We ran r2SCAN+SOC on the Cu₈In (100) surface (space group No. 139) (t_film = 7.8 Å) (remark: doubtful: it includes the strain energy of another functional's geometry) and found that its surface energy σ is 1.6 J m⁻².

When the Bi_Ti defect in orthorhombic calcium titanate (substitution level 1/8) is calculated with r²SCAN (remark: doubtful: the moment doesn't fit the electron count, so bands are partly filled on this k-mesh), the total magnetic moment per cell is 0.778 μ_B and the highest spin moment of any atom is 0.127 μ_B.

We ran SevenNet-0 (machine-learned potential) on YTiF₆ (space group No. 225) and found that its polycrystalline shear modulus in the Voigt-Reuss-Hill approximation is 28.00 GPa, its Hill-averaged Young's modulus is 75.10 GPa, its single-crystal elastic constant C11 is 195.1 GPa, its single-crystal elastic constant C12 is 20.66 GPa, its single-crystal elastic constant C44 is 9.82 GPa and its Poisson's ratio ν_H in the Hill approximation is 0.341.

We ran WC on Ag₂CdSiSe₄ (space group No. 121) and found that its calculated maximum gap around the Fermi energy is 0.214 eV and its calculated ε(lowest unoccupied) − ε(highest occupied) is 0.214 eV.